Calculated properties

Compound; Symmetry; Case; Functional; Electron affinity [eV]
SnB4S7(1 0 0); Pmn21, orthorhombic; top layer SnS, then BS2, from the bulk band edges; HSE06; 2.6